First-principles data

With r²SCAN+rVV10, we obtain for Sr8As3PBr4 (No. 166) a volume of 32.2 Å³/atom.
With r2SCAN, we obtain for Sn2Au5Ba (No. 71) an electrons per atom (filled shells, Ba 5p) of 6.0, a band centre from the Fermi level (filled shells, Ba 5p) of -13.71 eV, an electrons per atom (filled shells, Au 5d) of 9.7, a band centre from the Fermi level (filled shells, Au 5d) of -4.50 eV, an electrons per atom (filled shells, Sn 5s) of 1.6 and a band centre from the Fermi level (filled shells, Sn 5s) of -7.51 eV.
With r2SCAN, we obtain for Sn3Mg2O8 (No. 12) a bulk modulus of 128 GPa.
Calculations on Y3AsSe6 (No. 36) with r²SCAN+rVV10 yield a hole mass (along a) of 1.0 m_e, a hole mass (along c) of 1.3 m_e and a hole mass (along b) of 4.2 m_e.
Calculations on HgNa2SI2 (No. 63) with r²SCAN+rVV10 yield a mean Bader charge (Na) of 0.87 e, a mean Bader charge (Hg) of 0.50 e, a mean Bader charge (S) of -0.62 e and a mean Bader charge (I) of -0.81 e.
With r2SCAN, we obtain for ZnV2Se4 (I41/amd) an elastic constant (C11) of 111 GPa, an elastic constant (C12) of 42.2 GPa, an elastic constant (C13) of 58.8 GPa, an elastic constant (C33) of 124 GPa, an elastic constant (C44) of 33.7 GPa and an elastic constant (C66) of 20.9 GPa.
Calculations on NiAl (C2/m) with r2SCAN yield an interband ε2 (0.5 eV) of 63, an interband ε2 (0.75 eV) of 44, an interband ε2 (1 eV) of 31, an interband ε2 (1.25 eV) of 21, an interband ε2 (1.5 eV) of 18 and an interband ε2 (2 eV) of 13.
Calculations on Ga3RhSr2 (No. 194) with r2SCAN (remark: metallic, and in good metals electrons carry most of the heat) yield a bulk over shear modulus of 1.50, a longitudinal sound speed of 4.17 km/s, a transverse sound speed of 2.47 km/s, a mean sound speed of 2.74 km/s, a Debye temperature of 294 K and a minimum lattice thermal conductivity of 0.66 W/(m K).
Calculations on RhFeV2 (No. 51) with r2SCAN yield a states at the Fermi level of 0.83 per eV per atom.
With r2SCAN, we obtain for Ga4Pd2RhBa (No. 166) a colour CIELAB (L*) of 77, a colour CIELAB (a*) of 1, a colour CIELAB (b*) of 19 and a colour CIELAB (C*) of 19.
Calculations on SnAcTlCl6 (No. 102) with r²SCAN+rVV10 yield a mean Bader charge (Tl) of 0.77 e, a mean Bader charge (Ac) of 2.27 e, a mean Bader charge (Sn) of 1.39 e and a mean Bader charge (Cl) of -0.74 e.
Calculations on AgCu7 (No. 12) with r2SCAN yield an interband ε2 (3 eV) of 6.5 and an interband ε2 (5 eV) of 6.4.
Calculations on SnZn3F8 (No. 8) with r²SCAN + spin-orbit coupling yield a r2SCAN gap with the coupling of 4.12 eV.
With r2SCAN, we obtain for Sn2(PO4)Cl (Ama2) an electron density of states mass of 1.1 m_e, an effective density of conduction states at 300 K of 2.8e+19 per cm³, a distance to the next conduction band of 0.60 eV, a hole mass of 0.73 m_e, a hole density of states mass of 0.78 m_e and an effective density of valence states at 300 K of 1.7e+19 per cm³.
With r²SCAN+U+rVV10, we obtain for Cr2KCs3Br9 (No. 164) an effective density of valence states at 300 K of 4.6e+19 per cm³, a distance to the next valence band of its spin of 1.25 eV and a distance to the valence top of the other spin of 1.33 eV.
Calculations on HfU2Tl2Se6 (No. 12) with r²SCAN+rVV10 yield an electron mass (along b) of 0.21 m_e, an electron mass (along a) of 0.46 m_e and an electron mass (normal to the ab plane) of 3.8 m_e.
With r²SCAN+U, we obtain for VNaFr2F6 (No. 12) a mean Bader basin volume (Fr) of 36.3 Å³, a mean Bader basin volume (Na) of 8.2 Å³, a mean Bader basin volume (V) of 7.7 Å³ and a mean Bader basin volume (F) of 15.2 Å³.
With r2SCAN, we obtain for GaZn2Pt3 (No. 164) a resistivity times mean free path along worst axis of 8.70 ×10⁻¹⁶ Ω m².
Calculations on Pt5Sc6Ge (No. 10) with r2SCAN yield a states at Fermi level with spin-orbit coupling of 0.48 per eV per atom.
Calculations on ZnNiY4 (No. 216) with r2SCAN yield a colour CIELAB (L*) of 80, a colour CIELAB (a*) of 0.00, a colour CIELAB (b*) of -2 and a colour CIELAB (C*) of 2.
With r2SCAN, we obtain for Cu6BaTe6Se (No. 3) a bulk over shear modulus of 2.23, a longitudinal sound speed of 3.56 km/s, a transverse sound speed of 1.89 km/s, a mean sound speed of 2.11 km/s, a Debye temperature of 217 K and a minimum lattice thermal conductivity of 0.49 W/(m K).
With r²SCAN+U, we obtain for CrZnNaCl6 (No. 163) a field gradient Vzz (Na) of -0.26 ×10²¹ V/m², a field gradient's asymmetry (Na) of 0.00, a quadrupole coupling size (Na) of 0.653 MHz, a highest NQR line (Na) of 0.327 MHz, a field gradient Vzz (Zn) of 0.52 ×10²¹ V/m² and a field gradient's asymmetry (Zn) of 0.01.
Calculations on AlCsP2Se4S3 (No. 5) with r²SCAN + spin-orbit coupling yield a r2SCAN gap with the coupling of 2.33 eV.
Calculations on Zn3AuNi2Hf3 (No. 189) with r2SCAN yield an electrons per atom (filled shells, Hf 5d) of 3.4, a band centre from the Fermi level (filled shells, Hf 5d) of -2.38 eV, an electrons per atom (filled shells, Ni 3d) of 8.8, a band centre from the Fermi level (filled shells, Ni 3d) of -2.33 eV, an electrons per atom (filled shells, Au 5d) of 9.6 and a band centre from the Fermi level (filled shells, Au 5d) of -5.59 eV.